{"formula": "a free film of rock salt (Fm-3m) AlN", "case": "bare, from bulk and surface energies alone", "xc": "r²SCAN on r²SCAN+rVV10 geometries", "remark": "the same calculation in r2SCAN+rVV10 missed its lab check; rough under about 2 nm", "thickness below which it is more stable than the wurtzite (P63mc) phase (at that phase's density) [nm]": 0.71}